First-principles data

Within optB86b-vdW, Sc5Co4Pd (space group P4/mmm, no. 123) is found to have a DOS within ~0.2 eV of EF of 0.549 states/eV per atom.
Within r²SCAN, TiSi4C5 (space group R3m, no. 160) (+1% [1-100] uniaxial strain) is found to have a hole conductivity effective mass (directional harmonic mean) of 0.835 m_e, a strain energy of 1.358 meV per atom and a stress along the uniaxial loading direction (positive for tension) of 4.087 GPa.